Simulation summary

The reaction Zn-O + H2O → Zn-OH + H-O of one molecule with one Zn-O bond in InGaZnO$_4$ in non-crystalline form (at one 1.89 Å bond picked as typical, with the attacked Zn bonded to 4 O, and the leaving O to 2 Ga and 1 Zn at angles of 114° and 128° to the bond) was studied in PBE0-D3(BJ) on r²SCAN+rVV10 geometries (remark: barely checked against measurements; a learned potential made the glass; other bonds change too; probably about 0.2 eV too low, to judge by coupled cluster on molecules; the search is unsure in glasses with a metal; the attacked bond doesn't fully break), where its TS energy (relative to the isolated molecule and bare glass) equals 1.31 eV.
The reaction [S]* + Mo(CO)6 → [S]Mo(CO)5* + CO at a full inhibitor layer of benzenethiol (bound by PhSH → C6H5* + S* + ½ H2; 2.0 per nm²) on bare Mo(110) (1.54 nm² cell) was studied in rev-vdW-DF2//r²SCAN+rVV10 (remark: not checked against measurements; an unconfirmed saddle), where its TS energy relative to separated reactants equals 0.20 eV and its activation barrier from the adsorbed state equals 0.61 eV.
The reaction RuO4 → RuO3* + O* at a full inhibitor layer of hexanethiol (bound by HexSH → C6H13S* + ½ H2; 5.7 per nm²) on clean ruthenium (0001) surface (1.57 nm² cell) was studied in r²SCAN+rVV10 (remark: not checked against measurements; other bonds change too; the inhibitors move aside, over an unknown barrier; the top may be a constrained point on the way into the layer), where its TS energy relative to separated reactants equals -0.21 eV and its shift of the transition-state energy by the inhibitor, inhibited less uninhibited surface, each at its best site equals 5.05 eV.
Within optB88-vdW//r²SCAN+rVV10, the reaction Ru(EtCp)2 → C14H17Ru* + H* (by C-H scission, on the surface's metal atoms; Ru(EtCp)2 = bis(ethylcyclopentadienyl)ruthenium) at a full inhibitor layer of CF3COOH (bound by CF3COOH → C2O2F3* + ½ H2; 5.6 per nm²) on pristine TiN(100) (1.78 nm² cell) (remark: not checked against measurements; from a constrained structure, not a true saddle) is found to have a TS energy relative to separated reactants of 3.34 eV, an activation barrier from the adsorbed state of 4.37 eV and a shift of the transition-state energy by the inhibitor, inhibited less uninhibited surface, each at its best site of 3.13 eV.